{"formula": "tetragonal Zr₄CuPdAs₆", "sg": "I4̄2m, tetragonal", "xc": "PBEsol", "remark": "doubtful", "energy of mixing from Zr2PdAs3 and Zr2CuAs3 in the P-4m2 structure [meV/atom]": -5.849}